Computed values

delafossite CuInO2, substitutional Ge on the O site, 1-in-26 replacement / GGA-PBEsol / total spin magnetic moment of the cell 2 Bohr magnetons / maximum spin magnetic moment on a single atom 0.234 Bohr magnetons
CaRh2Al2 (No. 129) / GGA-PBEsol / cell volume per atom 18 Å³ per atom
Sc4RuAg (P4/mmm), neutral Ag-on-Sc antisite (next to 4 Ag and 9 Sc), 24-atom cell / r2SCAN+SOC / N(E) within ~0.4 eV of E_F 0.905 states/eV per atom
PtCu2, (001) film, about 11 Å thick / vdW-DF-cx / WF 5.4 eV
Mg2ScWO6 (No. 146), substitutional Sr on the Mg site (site 2 of 2), 1-in-8 replacement / GGA-PBEsol / N(E) within ~0.4 eV of E_F 0.532 states/eV per atom
Cr3Si-type Mo3Si, substitutional Pt on the Si site, 1-in-8 replacement / r²SCAN / N(E) within ~0.4 eV of E_F 0.482 states/eV per atom
V2MoMn (No. 225), substitutional Fe on the Mn site, 1-in-8 replacement / PET-OMat-S (machine-learned potential) / substitutional energy 0.1 eV
Zn5S4Te (No. 82), neutral interstitial H, supercell size: 30 atoms / HSEsol / computed energy gap between occupied and unoccupied states 1.277 eV / total spin magnetic moment of the cell 1 Bohr magnetons / maximum spin magnetic moment on a single atom 0.406 Bohr magnetons
CsRbTe3 (No. 9), substitutional Se on the Te site (5-fold site), 1-in-18 replacement / BLYP (remark: doubtful: it includes the strain energy of another functional's geometry) / substitutional energy 0.0 eV
Cd5ZnS6 (Pm), Li substituting for Cd (site 1 of 5), 1 in 20 / GGA-PBEsol / substitutional energy 0.1 eV
MgAgInSe3 (No. 8) / GGA-PBEsol (remark: without LO-TO splitting) / highest-frequency Γ mode without LO–TO splitting 290 cm⁻¹
ZrTeS4, freestanding sheet / DFT-LDA / ionisation energy 6.3 eV